First-principles data

crystal, symmetry, case, theory, remark, result
LaGaSe2, Pmc21, "neutral Ga-on-La antisite (Ga_La), calculated in a cell of 32 atoms", r2SCAN, -, average outward displacement of the defect's nearest neighbors 0.010 Å; maximum change in position of a host atom 0.200 Å
cation-ordered orthorhombic zinc titanium nitride, -, "Ti-site In (In_Ti), 1 out of 8", r2SCAN, -, length of lattice vector a 5.701 Å; unit-cell parameter b 6.579 Å; length of lattice vector c 5.191 Å; mean dopant-site bond length (CN = 4) 2.127 Å; atomic volume change ΔΩ/Ω0 1.724 %
In2PSb, Ima2, "neutral In vacancy (V_In) (next to 1 P and 3 Sb), calculated in a cell of 32 atoms", r2SCAN+D4, -, theoretical energy gap between occupied and unoccupied states 0.000 eV
Ba2Sr3Ga5Sn, P-6m2, "Sn-site Sb (Sb_Sn), 1 out of 4", OFR2, doubtful, density of states within about 0.4 eV of the Fermi energy 0.302 states/eV per atom
Ba2PtAl2, R-3m, "(11-20) surface, 8.6 Å film", PBEsol, -, E_vac − EF 2.64 eV
Sn2Si5C, Cm, "(010) surface, 7.7 Å film", HSE06, doubtful, theoretical E_gap 0.26 eV
Fe5PtPd4, P4/mmm, "(110) face, 7.6 Å thick film", r2SCAN, -, nearest-neighbor distance averaged over all atoms 2.599 Å; film thickness t from the outermost nuclear positions 5.787 Å; smallest interatomic separation 2.566 Å
Pb5S2SeTe2, C2/m, "(010) face, 8.7 Å thick film", HSE06, -, theoretical lowest direct bandgap 1.681 eV
CaGe2, P-3m1, "neutral Ca vacancy (8-fold site), 36-atom cell", r2SCAN+SOC, -, density of states within about 0.4 eV of the Fermi energy 0.143 states/eV per atom
TlSbO3, R-3, -, HSE06, -, theoretical largest energy gap near the Fermi level 3.534 eV; theoretical energy gap between occupied and unoccupied states 3.534 eV
VPdS2, P-6m2, "(11-20) surface, 6.1 Å film", HSEsol, -, density of states within about 0.2 eV of the Fermi energy 0.319 states/eV per atom
SnBiSbTe4, -, "neutral Sn-on-Sb antisite (Sn_Sb) in a sheet, calculated in a cell of 28 atoms", HSE06, -, theoretical largest energy gap near the Fermi level 0.686 eV; total spin magnetic moment of the cell 1 Bohr magnetons; maximum spin magnetic moment on a single atom 0.103 Bohr magnetons